Calculations on CrAu4 (C2/m) ((001) plane strained biaxially by +4.5%) with r²SCAN yield a net magnetic moment of 0.00 μB/atom. Calculations on Ga3AlSb3N (Pmm2) with WC yield a volume of 23.2 Å³/atom. Calculations on anti-rutile dititanium nitride with PBEsol+DMFT yield a largest lasting moment of a d shell in the paramagnet of 0.082 μB, a largest instantaneous moment of a d shell of 1.561 μB and a mass enhancement of the quasiparticles of 1.185. With GGA-PBEsol, we obtain for Ta3Nb2N5 (P-6m2) a volume of 10.6 Å³/atom.